DFT results

We ran r2SCAN on tetragonal LaY2Ga (space group #123) and found that its formation enthalpy is -0.34 eV/atom.

When NaAg2CuF6 (space group P21/c) is calculated with r²SCAN+U, the formation enthalpy is -1.78 eV/atom.

When rhombohedral Sr2Eu(PO4)2 (space group #166) is calculated with r2SCAN, the formation enthalpy is -3.13 eV/atom.

When cubic NaEuFeH6 (space group #216) is calculated with r2SCAN, the formation enthalpy is -0.38 eV/atom.

We ran r²SCAN+rVV10 on Y2GaSb (space group Cmcm) and found that its formation enthalpy is -1.04 eV/atom.

When Cs2NdTmSe4 (space group P2/m) is calculated with r²SCAN+rVV10, the formation enthalpy is -2.02 eV/atom.

We ran r2SCAN on cubic TaFeIrAl (space group #216) and found that its formation enthalpy is -0.62 eV/atom.

When scheelite-type CsRuO4 is calculated with r2SCAN, the formation enthalpy is -1.23 eV/atom.

When rhombohedral Rb3Zn2F9 (space group #167) is calculated with r2SCAN, the formation enthalpy is -2.42 eV/atom.

We ran r2SCAN on rhombohedral Y2Mn2Cu15 (space group #166) and found that its formation enthalpy is -0.12 eV/atom.

When cubic CuSn4S8 (space group #216) is calculated with r2SCAN, the formation enthalpy is -0.46 eV/atom.

When orthorhombic Pd3SnTe (space group #59) is calculated with r²SCAN+rVV10, the formation enthalpy is -0.41 eV/atom.

When monoclinic Ca3Al2(SO4)(OH)2F8·2H2O (space group #15) is calculated with r2SCAN, the formation enthalpy is -2.71 eV/atom.

Measurements on AgNO2 (Imm2) find a formation enthalpy of -44.4 kJ/mol (298.15 K). When monoclinic silver(I) nitrite (space group #5) is calculated with r²SCAN+rVV10, the formation enthalpy is -0.19 eV/atom.

When pyrochlore Lu2Mn2O7 is calculated with r²SCAN+U, the formation enthalpy is -2.89 eV/atom.

When orthorhombic HfPt2 (space group #63) is calculated with r2SCAN, the formation enthalpy is -1.11 eV/atom.

We ran r²SCAN+U+rVV10 on trigonal K3Ag2MnBr9 (space group #164) and found that its formation enthalpy is -1.16 eV/atom.

When TbNi(SO4)(OH)3 (space group P212121) is calculated with r²SCAN+U, the formation enthalpy is -1.93 eV/atom.

When monoclinic Y2AmF8 (space group #12) is calculated with r2SCAN, the formation enthalpy is -4.28 eV/atom.

When rhombohedral Ta14AuS2 (space group #148) is calculated with r2SCAN, the formation enthalpy is -0.29 eV/atom.

We ran r2SCAN on hexagonal MnPtSi (space group #187) and found that its formation enthalpy is -0.59 eV/atom.

We ran r²SCAN+rVV10 on tetragonal Ba4Se3Cl (space group #139) and found that its formation enthalpy is -2.37 eV/atom.

We ran r²SCAN+rVV10 on monoclinic Cs2AlBSe4 (space group #5) and found that its formation enthalpy is -1.06 eV/atom.

When PdBr3F (space group C2/m) is calculated with r2SCAN, the formation enthalpy is -0.51 eV/atom.